DFT results

When NaAuTe in Pnma is calculated with r²SCAN, the crystal density is 6.54 g/cm3, the decomposition energy (negative if stable) is 14 meV per atom and the cohesion energy is 2.87 eV/atom.

We ran HSE06 on ZnAlAsSe in Pmm2 and found that its net magnetic moment μ is 0.00 μB per atom.

We ran r²SCAN+rVV10 on tetragonal Zr₅FeSn₂ in No. 140 and found that its current spin polarization P (majority minus minority) is -26 %, its root-mean-square band velocity at EF is 2.68 10⁵ m/s, its lowest Drude plasma frequency in any crystal direction is 1.62 eV, its ρλ figure of merit is 23.1 10⁻¹⁶ Ω m², its (ρλ)_min (best transport axis) is 11.6 10⁻¹⁶ Ω m² and its ρλ along the worst axis is 45.9 10⁻¹⁶ Ω m².

When hexagonal Ti₅Si₃C in No. 193 is calculated with r²SCAN, the net magnetic moment μ is 0.00 μB per atom.

When rhombohedral SrAl₂O(BO₃)₂ in No. 167 is calculated with r²SCAN+rVV10, the ΔHf is -3.09 eV/atom.

We ran r²SCAN+rVV10 on KBrCl2 in Pbca and found that its pressure derivative of the average refractive index (dn/dP) is 59.09 10⁻³ per GPa, its maximum M2 (longitudinal acoustic mode) is 128.86 10⁻¹⁵ s³/kg and its max. Brillouin FOM (n⁷p²/ρv) is 1498.8 10⁻⁹ m² s/kg.

We ran r²SCAN on tetragonal Cs₃AgCl₂ in No. 123 and found that its εs is 8.4.

We ran r²SCAN on monoclinic RbNbMoO₆ in No. 9 and found that its net magnetic moment μ is 0.00 μB per atom.

We ran r²SCAN+rVV10 on orthorhombic RbB₂F₇ in No. 44 and found that its crystal density is 2.47 g/cm3, its decomposition energy (negative if stable) is 38 meV per atom and its cohesion energy is 5.10 eV/atom.

When orthorhombic Rh₂IrPt₄Cu₂ in No. 71 is calculated with PBEsol, the V/N is 13.9 Å³/atom.

When monoclinic Li₂MgZrS₄ in No. 12 is calculated with r²SCAN, the theoretical lowest direct bandgap is 1.68 eV.

When tetragonal La₃ZrSb₂ in No. 115 is calculated with r²SCAN, the largest atomic magnetic moment is 0.17 μ_B, the magnetization is 0.05 T, the magnitude of the spin polarisation of the Fermi-level density of states is 2 % and the ferromagnetic stabilization energy relative to the lowest competing magnetic order is 11 meV per magnetic atom.

We ran r²SCAN+rVV10 on Ba2ZrTiS6 in I4/m and found that its crystal density is 4.30 g/cm3 and its cohesion energy is 5.43 eV/atom.

We ran r²SCAN on orthorhombic CaMgGe in No. 62 and found that its crystal density is 3.28 g/cm3, its decomposition energy (negative if stable) is -93 meV per atom and its cohesion energy is 3.22 eV/atom.

We ran r²SCAN on hexagonal ThTiGe₃ in No. 194 and found that its r2SCAN square-wire resistivity ρ (w = 8 nm, T = 300 K) is 48.7 micro-ohm cm.

When tetragonal Ba₃O₂(O₂) in No. 139 is calculated with HSE06, the theoretical E_gap is 2.72 eV.

We ran r²SCAN on trigonal LiNiSb₂ in No. 164 and found that its ΔHf is -0.38 eV/atom.

When Ba3GeTeF5 in P-3m1 is calculated with HSE06 with spin-orbit coupling, the HSE06+SOC band gap is 0.30 eV and the topological gap (HSE06) is 0.30 eV.

We ran r²SCAN, of the electrons alone, at long wavelengths on cubic LiRaBr₃ in No. 221 and found that its Δn is 0.000 and its real part of the refractive index is 1.893.

We ran self-consistent phonons (a learned potential corrected by r²SCAN, on DFT's structure as the potential relaxed it when warm) on tetragonal ThZrF₈ in No. 81 (temperature: 300) and found that its lowest static phonon frequency in the supercell at 300 K (SCPH, r2SCAN-corrected potential) is 54 cm-1, its static ω of the softest cell-doubling phonon (T = 300 K, SCPH, r²SCAN-corrected ML potential) is 70 cm-1, its static frequency of the lowest-lying zone-centre optic mode at 300 K by SCPH with an interatomic potential corrected to the r2SCAN level is 81 cm-1, its anharmonicity measure σ at 300 K from SCPH with an r2SCAN-corrected potential is 0.25, its volume at 300 K from SCPH with an r2SCAN-corrected machine-learned potential is 12.68 Å³/atom and its SCPH lattice vibrational free energy at 300 K (r2SCAN-corrected machine-learned force field) is 17.0 meV per atom.

We ran r²SCAN on orthorhombic ThNiC₂ in No. 38 and found that its ΔHf is -0.32 eV/atom.

We ran r²SCAN+D4 on rhombohedral CdGeP₂S₆ in No. 146 and found that its V/N is 22.7 Å³/atom.

We ran r²SCAN+rVV10 on Ba3Pt4Sb2 in P-62m and found that its V/N is 27.9 Å³/atom.

We ran the Bethe-Salpeter equation (on r²SCAN's bands) on rhombohedral NaCdBr₃ in No. 161 and found that its Eb^BSE (lowest singlet exciton) is 0.413 eV, its first bright exciton energy above S1 is 55 meV, its total oscillator strength density of the lowest-lying bright exciton is 0.65 per nm³ and its ΔEST is 64.8 meV.